| crystal | symmetry | case | method | remark | result |
|---|---|---|---|---|---|
| BaSr2La3N3O3 | Cm | - | DFT-PBEsol | doubtful: it relaxed to a cell whose proportions differ from the given one's by over 8% | volume per atom 18.3 A^3/atom |
| orthorhombic nickel monoboride | No. 63 | +4.5% [100]/[010] shear strain | MACE-MPA-0 (machine-learned potential) | without LO-TO splitting | top zone-centre optical mode 695 cm⁻¹ |
| tetragonal Pd2PtAg | No. 123 | - | SevenNet-0 (machine-learned potential) | - | E_form -0.01 eV per atom |
| trigonal Cd3Se2Te | No. 156 | - | DFT-PBEsol | - | volume per atom 30.1 A^3/atom |